{"formula": "amorphous InGaZnO4 (a-InGaZnO4)", "case": "O atom (neighbours Ga at 1.89 Å (which has 4 O), Zn at 2.00 Å (4 O), Zn at 2.12 Å (4 O), Zn at 2.13 Å (4 O); 2.41 Å from the defect) at an O vacancy (charge 0; the missing O was bonded to 1 In and 3 Zn; nearest metals In at 1.5 Å, Zn at 2.0 Å, Zn at 2.1 Å, Zn at 2.2 Å and Ga at 3.9 Å), broadening of 1 eV, energy axis shifted so the ZnO peak matches experiment", "xc": "r2SCAN with a full core hole", "remark": "not checked against measurements; a learned potential made the glass", "O K-edge absorption intensity at the top of peak 1 of 2 (as a cross section) [Mb]": 1.46, "peak absorption cross section at the oxygen K edge (2nd peak out of 2) [Mb]": 0.46}
{"formula": "a-SiO2 slab with 4.1 surface OH per nm²", "case": "reaction O-H* + RuO4 → O-RuO3(OH)* at a full inhibitor layer of CF3COOH (bound by CF3COOH + OH* → C2O2F3* + H2O; 3.4 per nm²), less one molecule per cell,, 1.45 nm² supercell", "xc": "HSE06-D3(BJ)//r2SCAN+rVV10", "remark": "not checked against measurements; one patch of a glass that a learned potential made; the slab has a lower form", "ΔE_TS (vs. separated reactants) [eV]": 0.94, "activation barrier relative to the adsorbed state [eV]": 1.44, "change in transition-state energy due to the inhibitor (inhibited − uninhibited, most favorable site on each) [eV]": 0.13, "ΔE_r for forming the adsorbed products from the non-interacting reactants [eV]": 0.76}
{"formula": "the reaction Al(N(CH3)3)* → Al* + N(CH3)3* on Al/Co-terminated CoAl(110)", "xc": "harmonic transition-state theory on rev-vdW-DF2", "remark": "this method missed its lab check on barriers", "lg(k_fwd/s⁻¹) at 200 °C": 2.9, "lg(k_fwd/s⁻¹) at 300 °C": 4.7, "lg(k_fwd/s⁻¹) at 400 °C": 6.0, "300 °C reverse rate constant per site at unit coverages, log10(k/s⁻¹)": 9.5}
{"formula": "reaction SiI* → I* + Si* on Si-terminated hexagonal MoSi2(10-11)", "xc": "r2SCAN+rVV10//rev-vdW-DF2", "remark": "not checked against measurements; the surface itself rearranges", "energy of reaction with all species adsorbed separately [eV]": -0.46}
{"formula": "Si vacancy near the Si4O5N2/Si(001) interface", "case": "d = 5.0 Å into Si from interface 2, 4 bonded Si neighbours", "xc": "HISS", "remark": "one site in one model; a nearby site is lower; a lower state of another sort isn't counted; the same calculation in HSE06 missed its lab check", "Hubbard U of the defect level, U_eff, with q = +1 as the middle charge state [eV]": 0.15}
{"formula": "gas-phase dissociative ionization e⁻ + GeCl3(dmp) → GeCl2(dmp)⁺ + Cl + 2 e⁻", "case": "dmp: 3-dimethylaminopropyl", "xc": "ωB97M-V//ωB97X-D3(BJ)", "remark": "not checked against measurements", "thermochemical threshold at 0 K [eV]": 9.11}
{"formula": "Mo", "sg": "Im-3m", "case": "randomly placed P atoms on Mo sites, 6.0 per 100 lattice sites", "xc": "GGA-PBEsol", "shortest P–P distance [Å]": 3.04, "minimum P–Mo nearest-neighbor distance [Å]": 2.46, "shortest Mo–Mo distance [Å]": 2.60}
{"formula": "SiC", "sg": "P63mc", "case": "slip by 1/3[2-1-10] on (0001), 4H polytype, in the shuffle set", "xc": "HSE06 on r2SCAN geometries", "remark": "not checked against measurements", "unstable stacking-fault energy, relaxed only along the normal [mJ/m²]": 4357}
{"formula": "beta-silicon nitride", "sg": "P6_3/m, no. 176", "case": "Si(N)–v(N), at N sites with 3 Si neighbors (average 1.73 Å) and 3 Si neighbors (average 1.74 Å), spin moment 0 μB in the 0 charge state and 1 μB in the -1 charge state, with the -1 charge state in a metastable structure", "xc": "DD-r2SCAN", "remark": "one charge is never the lowest (negative U); such values missed their lab check", "Franck–Condon relaxation energy in charge state 0 after a vertical transition from charge state -1 [eV]": 0.79, "Huang–Rhys factor on the q = 0 potential energy surface, starting from the q = -1 structure": 15, "effective vibrational energy ħΩ of the charge 0 state along the 0/-1 configuration coordinate [meV]": 42, "Franck–Condon relaxation energy in charge state -1 after a vertical transition from charge state 0 [eV]": 0.78, "Huang–Rhys factor on the q = -1 potential energy surface, starting from the q = 0 structure": 15, "effective vibrational energy ħΩ of the charge -1 state along the 0/-1 configuration coordinate [meV]": 43}
{"formula": "fluorinated α-Al2O3(0001), with 10.2 F per nm²", "case": "reaction Al* + 3 F* + pyridine(g) → Al vacancy + AlF3(py)(g) (py = pyridine) at a top Al atom (originally bonded to 3 F and 3 O), in a rebuilt form of the surface, 1.37 nm² cell", "xc": "rev-vdW-DF2//r2SCAN+rVV10", "remark": "not checked against measurements; the starting site has a lower form; the surface has many rebuilt forms, and lower ones may exist", "overall reaction energy, normalised to the number of atoms removed [eV]": 2.19}
{"formula": "clean (111) facet of Cu", "case": "reaction [C6H3N3]H* + RuO4 → [C6H3N3]ORuO2(OH)* at a full inhibitor layer of benzotriazole (bound by benzotriazole → C6H4N3* + ½ H2; 4.7 per nm²), 1.48 nm² supercell", "xc": "r2SCAN+rVV10", "remark": "not checked against measurements", "ΔE_r for forming the adsorbed products from the non-interacting reactants [eV]": -1.83}
{"formula": "t-BaTiO3(001) (space group P4mm) between TiC(001) electrodes in short circuit", "case": "16 cation planes thick, ending in TiO2 below and BaO above, rock-salt TiC strained to fit the film, abrupt single-domain model, at the bottom electrode", "xc": "r2SCAN+rVV10", "remark": "this method missed its lab check; the electrode is strained by up to 8.2%; sensitive to the k-mesh; carriers spilled into the film in r2SCAN+rVV10, so barriers and fields reflect a pinned band edge, not the interface; includes any change in the interface's bonding", "change in electron Schottky barrier height on polarization reversal (P away from minus toward the electrode) [eV]": 0.84, "Φ_n(P away from electrode) − Φ_n(P toward electrode), scaled to a thick film [eV]": 0.92, "effective screening length of the metal–ferroelectric interface [Å]": 0.118}
{"formula": "oxygen incorporated interstitially at the coincidence phase boundary between (111)-oriented Al3Sc and Ti-terminated, (111)-oriented TiN", "case": "areal solute density 1/0.87 nm⁻², commensurate 1:4 surface cells, θ = 0°, ε(TiN) = -3.4%, -3.4%", "xc": "r²SCAN", "remark": "not checked against measurements; an idealized interface, with no sites tried inside the TiN", "minimum segregation energy over all sites, referenced to an interstitial site in bulk Al3Sc (negative = attractive) [eV]": -0.51}
{"formula": "gas-phase reaction MoCl6 + NH3 → MoCl5(NH2) + HCl", "xc": "transition-state theory on ωB97M-V//PBE0-D3(BJ)", "remark": "not checked against measurements; the barrier from the reactants' complex may be much higher", "lg(k′/s⁻¹) at 200 °C and 100 Pa coreactant partial pressure, pseudo-first-order": -2.2, "lg(k′/s⁻¹) at 300 °C and 100 Pa coreactant partial pressure, pseudo-first-order": -1.2, "lg(k′/s⁻¹) at 400 °C and 100 Pa coreactant partial pressure, pseudo-first-order": -0.4}
{"formula": "gas-phase dissociation Nb(NtBu)(OH)2⁻ → Nb(OH)2 + NtBu⁻", "xc": "ωB97M-V//ωB97X-D3(BJ)", "remark": "not checked against measurements", "0 K dissociation energy [eV]": 5.58}
{"formula": "reaction NiCl2(g) + 15/4 SiH3Cl(g) → NiSi2(s) + 1/2 SiCl4(g) + 5/4 SiHCl3(g) + 5 H2(g)", "xc": "RPBE//rev-vdW-DF2", "remark": "this method missed its lab check, putting depositions too far uphill", "electronic reaction energy ΔE_r [eV]": -3.41, "reaction free energy ΔG(T = 200 °C, p_i = 1 bar for each gas) [eV]": -4.03, "reaction free energy ΔG(T = 300 °C, p_i = 1 bar for each gas) [eV]": -4.13, "reaction free energy ΔG(T = 400 °C, p_i = 1 bar for each gas) [eV]": -4.24}